Simulation summary

With RPBE, we obtain for vacant O site near the boundary between non-crystalline SiO2 and non-crystalline InGaZnO4 (model 2) (1.8 Å into the amorphous SiO2 from interface 1, total charge 0, reaction: among the atoms of Si-Si + NH3, a step that breaks Si-H and N-H and forms Si-H and N-H) (remark: one path at one site in one model; only one step of a longer route, starting from an intermediate; not checked against measurements) an initial-state energy relative to the isolated neutral site and gas-phase NH3 of -0.52 eV and an EFS relative to neutral site + NH3(g) of -0.52 eV.